Computed values

With DFT (r2SCAN), we obtain for off-center Cl on Si's site in LuSi (Cmcm) (remark: not checked against measurements) a relative formation energy of Cl (most stable site = 0) under extreme Lu-rich conditions, at which a native defect forms at no energy cost of 0.00 eV, a relative formation energy of Cl (most stable site = 0) under extreme Si-rich conditions, at which a native defect forms at no energy cost of 1.04 eV and a formation energy relative to the most stable Cl site, at the midpoint of the chemical potential range of 0.00 eV.
With RPBE//r²SCAN+rVV10, we obtain for the reaction N-H* + N-SiHCl2* → (N)2SiHCl* + HCl (later ligand exchange; following N-H* + SiHCl3 → N-SiHCl2* + HCl; the grafted Si is bonded to one NH of the surface) on β-Si3N4(0001) bearing 6.0 NH2 groups and 6.0 NH groups per nm² (1.50 nm² cell) (remark: r2SCAN+rVV10 missed its lab check on barriers; a higher saddle may lie on the way; the saddle covers only a later part of the step) an energy barrier of 1.64 eV, an Ea,rev (from adsorbed products) of 0.38 eV and an effective energy barrier including the desorption step (largest climb from any state to any later state) of 1.64 eV.
Calculations on a polar o-phase (Pca21) ZrO2 (100) film with 6 layers of metal ions and vacuum on both sides (polar axis c, 1×2 cell, bare, doped with 1 Al for Zr and 1 interstitial H per 51 Å² cell, dopants in the second cation layer) with r²SCAN on r²SCAN+rVV10 geometries (remark: not checked against measurements; the doped film is only metastable) yield an energy to incorporate Al from α-Al₂O₃ and H2O while expelling monoclinic ZrO2 of 0.281 eV per Al and a change in vacuum-level offset upon doping (face nearer the dopants minus far face) of -0.32 eV.
With PBE0-D3(BJ)//ωB97X-D3(BJ), we obtain for the gas-phase dissociation Si(nPr)(OMe)3 → Si(nPr)(OMe)2 + OCH3 (remark: not checked against measurements) a bond dissociation energy at 0 K of 4.93 eV.
Calculations on an O atom (neighbours In at 2.14 Å (which has 5 O), In at 2.14 Å (5 O), In at 2.22 Å (5 O); 2.38 Å from the defect) at an O vacancy (charge +1; the missing O was bonded to 4 In; nearest metals In at 1.9 Å, In at 2.2 Å, In at 2.2 Å, In at 2.7 Å and In at 4.0 Å) in amorphous In2O3 with LAK on r²SCAN geometries (remark: not checked against measurements; a learned potential made the glass; it may ionize in a larger cell; this form is never the stable one in HSE06) yield a ¹⁷O a_iso of -29.3 MHz, a smallest-magnitude principal value of the ¹⁷O hyperfine tensor of -21.0 MHz, a ¹⁷O hyperfine coupling Ayy (intermediate-magnitude principal value) of -21.5 MHz and a ¹⁷O hyperfine tensor eigenvalue of greatest magnitude of -45.6 MHz.
Calculations on an O atom (bonded to 2 In and 2 Ga; 2.52 Å from the defect) at interstitial H (charge -1; as H on metal; nearest metals Ga at 1.8 Å, In at 1.9 Å, Ga at 2.8 Å, In at 3.1 Å and In at 3.3 Å) in a-InGaZnO (In:Ga:Zn = 2:2:1) with DFT (r2SCAN) (remark: not checked against measurements; a learned potential made the glass; usually not the lowest form at this charge; without the cell's charged background, about 0.2 eV higher per unit of positive charge; with the core hole its sign may differ) yield an initial-state O 1s core-level shift (CLS) from the mean O binding energy in the defect-free film of 0.81 eV and a ΔEB(O 1s, initial state) with respect to the same site in the defect-free cell of -0.18 eV.
With optB88-vdW//r²SCAN+rVV10, we obtain for the reaction HfCl4 → HfCl3* + Cl* at a full inhibitor layer of HCOOH (bound by HCOOH + OH* → CHO2* + H2O; 6.7 per nm²), less one molecule per cell, on non-crystalline HfO2 with 6.7 surface OH groups per square nanometer (1.19 nm² cell) (remark: not checked against measurements; one patch of a glass that a learned potential made; other bonds change too) a reaction energy from the separated reactants to the adsorbed products of -1.60 eV.
Calculations on the bimolecular gas-phase exchange GeH4 + AlCl3 → GeH3Cl + AlHCl2 with CCSD(T)//ωB97X-D3(BJ) (remark: not checked against measurements; its basis overbinds saddles with such heavy atoms, so the barrier is probably too low) yield a ΔH‡ (298 K, singlet path, vs. separated reactants) of 86.7 kJ mol⁻¹.
With HSE06 + transition-state theory with a kT/h prefactor, we obtain for a Si dangling bond (backed by three Si) near the interface of HfO2 on Si(001) (0.7 Å into the Si from interface 2, the lower (001) face of Si against HfO2, total charge 0, reaction: Si-H → bare Si + H in a nearby bond) (remark: one path at one site in one model; the atom ends bonded to another, not bare; the products have a lower arrangement; this method missed its lab check) a common logarithm of the zero-point-corrected back-reaction rate in s⁻¹ at 125 °C of 6.9 and a common logarithm of the zero-point-corrected back-reaction rate in s⁻¹ at 400 °C of 9.6.
Calculations on the gas-phase dissociative ionization e⁻ + SiCl(OMe) → SiCl + OCH3⁺ (rearranged) + 2 e⁻ with B2GP-PLYP-D3(BJ)//ωB97X-D3(BJ) (remark: not checked against measurements) yield a thermodynamic energy threshold E_thr at 0 K of 11.97 eV.
With rev-vdW-DF2, we obtain for the reaction NiCp2(g) + SiH3N(CH3)2(g) → NiSi(s) + 2 CpH(g) + CH3NCH2(g) + H2(g) (remark: this method missed its lab check, putting depositions too far uphill) a reaction energy (electronic) of -0.64 eV, a Gibbs free energy of reaction at 200 °C and 1 bar partial pressure of each gas of -1.98 eV, a Gibbs free energy of reaction at 300 °C and 1 bar partial pressure of each gas of -2.24 eV and a Gibbs free energy of reaction at 400 °C and 1 bar partial pressure of each gas of -2.50 eV.
Calculations on the gas-phase ion-pair formation e⁻ + GaMe3(SMe2) → GaMe3⁻ + Me2S⁺ + e⁻ with PBE0-D3(BJ)//ωB97X-D3(BJ) (remark: not checked against measurements) yield a thermodynamic energy threshold E_thr at 0 K of 9.15 eV.
Calculations on H_O at the 180° domain wall on (010) in polar orthorhombic Hf0.5Zr0.5O2 (space group Pca2_1) (with the tetragonal pattern kept and the polar layers in register, cations ordered in planes that alternate along c, charge +1, defect at (0.25, 0.75, 0.25) of the non-polar parent's cell, 3-fold O site, one defect per 53 Å² of wall, wall moving with oxygen staying in its cation tetrahedron) with HSE06 on r²SCAN+rVV10 geometries (remark: not checked against measurements) yield a domain-wall motion barrier without the defect, for the same wall area of 0.145 eV.
With HISS, we obtain for the N-for-O substitution in amorphous In-Ga oxide with 1 In to every 5 Ga (at an O site originally bonded to Ga at 1.82 Å, Ga at 1.85 Å, In at 2.13 Å) (remark: a learned potential made the glass; not checked against measurements, and a related check on crystals missed; a single hole may be bound too weakly; one site in one model) an E_CBM - E(+/0) of 2.23 eV, an E_CBM - E(0/-) of 1.40 eV, an E(+/0) - E_VBM of 1.81 eV and an E(0/-) - E_VBM of 2.65 eV.
With ωB97M-V//PBE0-D3(BJ), we obtain for the gas-phase reaction AlMe2(OiPr) + HF → AlMeF(OiPr) + CH4 an enthalpy change of the reaction at 298 K of -188.8 kJ mol⁻¹, a reaction Gibbs energy, ΔrG, at T = 298 K and p = 1 bar of -184 kJ mol⁻¹, a reaction Gibbs energy, ΔrG, at T = 500 K and p = 1 bar of -181 kJ mol⁻¹ and a reaction Gibbs energy, ΔrG, at T = 700 K and p = 1 bar of -177 kJ mol⁻¹.
Calculations on a slab model of the monoclinic Hf0.5Zr0.5O2 (-111) surface (P21/c, free-standing, 5 cation layers) (Hf and Zr in alternate planes, in-plane lattice relaxed, with areas as cut, bare) with one-shot HSE06 on r²SCAN+rVV10 orbitals and geometries (remark: this method missed its lab check; the k-mesh can miss a band edge) yield an IP (bulk VBM, average of both sides) of 7.94 eV.
Calculations on a Zn atom (with a share of the trapped electrons; neighbours O at 1.99, 2.00 and 2.00 Å; nearest metal In at 2.59 Å; 4.65 Å from the defect) at interstitial H (charge -1; as a hydroxyl; nearest metals Zn at 2.4 Å, Zn at 2.7 Å, In at 2.7 Å, In at 2.7 Å and In at 2.8 Å) in a-InGaZnO (In:Ga:Zn = 1:3:6) with DFT (r2SCAN) (remark: not checked against measurements; a learned potential made the glass; metals trap two of the electrons, and in HSE06 such forms are almost never as stable as charge +1; includes a lasting rearrangement of the glass; without the cell's charged background, about 0.2 eV higher per unit of positive charge; with the core hole its sign may differ) yield an initial-state Zn 1s core-level shift (CLS) from the mean Zn binding energy in the defect-free film of 0.68 eV and a ΔEB(Zn 1s, initial state) with respect to the same site in the defect-free cell of 0.57 eV.
Calculations on the etch step (*O)SiF3 + H2S(g) → *OH + SiF3(SH)(g) (H2S breaking the last Si-O back bond; once the site has reacted with 2 HF) on amorphous SiO2 with 4.1 OH per nm² (at the Si that starts bonded to F at 1.56, F at 1.57, F at 1.57 and O at 1.60 Å, whose 1.60 Å bond breaks, 1.45 nm² cell) with HSE06-D3(BJ)//r²SCAN+rVV10 with a CCSD(T) cluster correction (remark: r2SCAN+rVV10 missed its lab check on barriers; one patch of a glass that a learned potential made; one site of one small amorphous model; the surface is metastable, as it has a lower form) yield an E(TS) − E(adsorbed reactants) of 1.85 eV, a ΔE‡ measured from the separated reactants of 1.44 eV and an Ea,rev (from adsorbed products) of 0.93 eV.
Calculations on an O atom (bonded to 2 In and 2 Ga; 3.59 Å from the defect) at an O vacancy (charge +2; the missing O was bonded to 3 In and 1 Ga; nearest metals In at 2.1 Å, Ga at 2.1 Å, In at 2.4 Å, In at 2.7 Å and Ga at 3.1 Å) in amorphous indium-gallium oxide (2:1 In:Ga) with LAK on r²SCAN geometries (remark: such values missed their lab check; a learned potential made the glass) yield a ¹⁷O quadrupolar coupling constant C_Q of -2.74 MHz.
With ωB97X-D3(BJ), we obtain for the TS of the protolysis TiI4(g) + CH3OH(g) → Ti(CH3O)I3(g) + HI(g) (singlet path) a length of the breaking Ti–I bond of 3.11 angstrom, a Ti-I Mayer bond order (breaking bond) of 0.44, a length of the breaking H–O bond of 1.35 angstrom, a H-O Mayer bond order (breaking bond) of 0.24, a r(Ti–O) for the bond being formed of 1.85 angstrom and a Mayer bond order of the incipient Ti···O bond of 0.78.
With PBEsol on HSE06 geometries, we obtain for a nearest-neighbor V_Ga–W_In pair in IGZO (InGaZnO4) (P2/m) (Ga and Zn ordered in rows, charge +2, spin 1, on the In site with 6 O at a mean 2.19 Å, about C1 symmetry, nucleus: O with 2 Ga at 1.89 to 2.17 Å and 2 Zn at 1.98 to 1.99 Å, 4.27 Å from the atom with the most spin) (remark: the sign means little, as η is near 1) a quadrupolar coupling constant χ of oxygen-17 of 2.95 MHz.
With transition-state theory on r²SCAN on r²SCAN+rVV10 geometries, we obtain for one CO2 molecule in P-doped silica glass (PSG, atomic P/Si = 1/8, Si32P4O74 supercell) (remark: not checked against measurements; the glass is a bond-switching model; uncertain by an order of magnitude or more; a real film may be far more permeable; in some cells what the saddle joins is unconfirmed, or the barrier is only a lower bound for its path) a dilute-gas permeability at 200 °C (log10 of the value in mol/(m s Pa), median of 5 cells) of -27.3, a dilute-gas permeability at 400 °C (log10 of the value in mol/(m s Pa), median of 5 cells) of -23.9 and a dilute-gas permeability at 900 °C (log10 of the value in mol/(m s Pa), median of 5 cells) of -20.3.
With ωB97M-V/C-PCM//B3LYP-D4, we obtain for the hydrolytic cleavage of the Si–N bond in water, aided by H3PO4, at a SiF-NH vertex of the otherwise H-capped Si4(NH)6 cage used to model silicon nitride (3 further explicit waters, etchant at 1 mol/L, associative path) (remark: this method missed its lab check) a free energy of the product complex with respect to the isolated reactants at 25 °C of -115.4 kJ mol⁻¹.
With PBEsol on HSE06 geometries, we obtain for the model's 2 Si atoms bonded to three N and one H in the amorphous Si3N4 in a stack of Si3N4/Si(001) interface (remark: atoms' shifts narrowly missed their lab check; one small model of the interface; the frozen core made Si's shifts 12% too large in test molecules; includes this model's interface dipole) a mean initial-state ΔBE(Si 2p) relative to the Si interior average of 0.42 eV, a min. initial-state Si 2p CLS (vs. Si interior average) of 0.26 eV and an upper end of the range of initial-state Si 2p BE shifts from the mean line inside the Si of 0.58 eV.
Calculations on CCH2CH2C adsorbed on the Ir(111) surface with rev-vdW-DF2 yield a closest C(ads)–Ir(surf) contact of 2.02 angstrom, a maximum C–C bond distance in the adsorbate of 1.58 angstrom and a C–H bond length in the adsorbate of 1.10 angstrom.
With r²SCAN-D4//ωB97X-D3(BJ), we obtain for electron ionization of gaseous WO(OH)2 with neutral loss of WO(OH) to leave OH⁺ and 2 free electrons (remark: not checked against measurements) a thermodynamic energy threshold E_thr at 0 K of 18.18 eV.
With r²SCAN+rVV10, we obtain for a free-standing (100) film of 4 cation layers cut from rock salt (Fm-3m) MgO (bare) (remark: the same calculation in HSE06 missed its lab check; the k-mesh can miss a band edge) an IP (bulk VBM, average of both sides) of 5.46 eV.
With CCSD(T)//ωB97X-D3(BJ), we obtain for the gas-phase dissociation InMe(OEt) → InMe + OEt (remark: not checked against measurements; a structure keeps a stray imaginary mode) a bond dissociation energy at 0 K of 1.86 eV.
With LDA on r²SCAN+rVV10 geometries, we obtain for a shorted capacitor of polar (Pca21) Hf0.5Zr0.5O2 (001) between Mo(110) electrodes (8 cation planes thick, ordered alloy, bcc Mo strained to fit the film, abrupt single-domain model, polarization counted from cubic fluorite, with W in place of all the outermost cations and 1 O added for each outermost cation at its top interface, polarized away from the top interface) (remark: not checked against measurements; the film became distorted at an interface) an out-of-plane electric field Ez inside the film (negative if antiparallel to P) of -4.0 MV/cm.
Calculations on the CH3C(CH)O + O → CH3C(C)O + OH reaction with all species adsorbed on Co(0001) with r²SCAN+rVV10//rev-vdW-DF2 (remark: the same calculation in rev-vdW-DF2 missed its lab check) yield a reaction barrier referenced to the separately adsorbed reactants of 1.31 eV.
Calculations on SiMeCl3 adsorbed on hydroxylated α-Al2O3(0001), with 15.3 bridging OH per nm² (coverage 0.73 per nm², intact) with r²SCAN+rVV10 yield a minimum H-bond length, surface O-H···Cl (H···acceptor distance) of 2.58 angstrom, a maximum adsorption-induced Si–Cl bond length change of 0.011 angstrom, a maximum adsorption-induced Si–C bond length change of -0.008 angstrom and a maximum adsorption-induced C–H bond length change of 0.002 angstrom.
Calculations on an ordered monolayer of the amine C6H7N (R-NH2 → RNH2*, R = phenyl) on pristine anatase TiO2(101) with rev-vdW-DF2 (remark: not checked against measurements; a small difference, which magnifies errors) yield a reaction energy ΔEr per molecule inserted into the monolayer (from 2.58 to 3.45 molecules/nm², negative if downhill) of -1.2 eV and a reaction energy ΔEr per molecule inserted into the monolayer (from 3.45 to 5.17 molecules/nm², negative if downhill) of -0.3 eV.